DFT results

HfSnS<sub>2</sub>Te<sub>2</sub> (space group P3m1, #156) | r2SCAN+rVV10 | volume 27 Å3/atom
AlInTe2 (space group P4/mmm) | PBEsol+D3(BJ) | volume 26 Å3/atom
TaCr<sub>2</sub>SiC<sub>4</sub> (space group P3m1, #156), under 4.5 GPa | PET-OMat-S (machine-learned potential) | volume 11 Å3/atom
CoNi<sub>2</sub>CuAl<sub>4</sub> (space group Pmmm, #47) | vdW-DF-C09 | volume 12 Å3/atom